According to transition-state theory on HSE06-D3(BJ)//r²SCAN+rVV10, the etch step (*N)2(*NH)Si(NH2) + HCl(g) → (*N)2(*NH)SiCl + NH3(g) (HCl replacing NH2) on amorphous Si3N4 with 4.3 NH2 and 4.3 NH per nm² (at the Si that starts bonded to N at 1.71, N at 1.71, N at 1.81 and N at 1.85 Å, whose 1.71 Å bond breaks, 1.16 nm² cell) (remark: r2SCAN+rVV10 missed its lab check on barriers; a higher saddle may lie on the way; its edge-sharing tetrahedra may be unusually reactive; one patch of a glass that a learned potential made; one site of one small amorphous model; the saddle covers only a later part of the step; the surface is metastable, as it has a lower form) has a log10 of the rate of crossing the barrier in s⁻¹ (from the gas at 1 Torr, per free site, 600 °C) of -1.3.